Within r2SCAN+rVV10, the (001) surface plane of monoclinic Cu$_{2}$ZrSSeTe [C2/m] (21.1 Å film) (remark: doubtful: it includes the strain energy of another functional's geometry) is found to have an E$_{surf}$ of 0.53 J/m^2.